We ran DFT-LDA on a neutral missing Sb atom in Ga6PAs3Sb2 (space group C222, #21) (24 atoms per supercell, pure elements as reference) (remark: doubtful: it includes the strain energy of another functional's geometry) and found that its formation energy E_f is 3.00 eV.
We ran DFT (PBEsol) on the (001) surface of SmOF (samarium oxyfluoride) (space group Pnma, #62) (3.4 Å thick film) and found that its surface formation energy is 0.48 J/m².
We ran MACE-MPA-0+D3(BJ) (machine-learned potential) on AlSnO3 (space group P-31m, #162) and found that its V/N is 13.9 A^3/atom.
When the Mn2Fe5Co(11-20) surface (space group P-6m2, #187) (4.9 Å thick film) is calculated with r2SCAN meta-GGA (remark: doubtful), the E_vac − E_F is 3.89 eV.
We ran SevenNet-0 (machine-learned potential) on LaPdZnGa2 (space group I-4m2, #119) and found that its lowest ω_opt(Γ) (< 0 if imaginary) is 12.91 cm-1.
When VGaO3 (space group P6_3/mmc, #194) is calculated with DFT (PBEsol), the lowest ω_opt(Γ) (< 0 if imaginary) is 100.1 cm-1.
We ran HSE06 hybrid DFT on Y on the Pd site in delafossite PdCoO2 (1 of 7 replaced) and found that its energy of substitution is -3.74 eV.
We ran HSE06 hybrid DFT on a neutral Si vacancy in Ti2PdSi2 (space group P4/mbm) (30-atom cell) and found that its density of states N(E) averaged over approximately E_F ± 0.4 eV is 0.431 states/eV per atom.
We ran r2SCAN meta-GGA on the SrCuGe(110) surface (space group I4_1md, #109) (4.6 Å thick film) and found that its E_vac − E_F is 2.56 eV.
We ran rVV10 on a 2D sheet of MgTeMoO6 (space group P2_12_12, #18) (N = 2 layers) (remark: doubtful) and found that its orientationally averaged effective hole mass (harmonic average) is 3.646 m0.
When Ir on the Se site (site 2 of 2) in beta-selenium dioxide (1 of 8 replaced) is calculated with r²SCAN+rVV10, the total spin moment per cell is 1 μB and the maximum spin magnetic moment on a single atom is 0.361 μB.
We ran SevenNet-0+D3(BJ) (machine-learned potential) on neutral antisite Al on the B sublattice (site 2 of 2) in AlB4N5 (space group Imm2, #44) (50 atoms per supercell, pure elements as reference) (remark: doubtful: the cell isn't fully relaxed) and found that its formation energy E_f is 0.91 eV.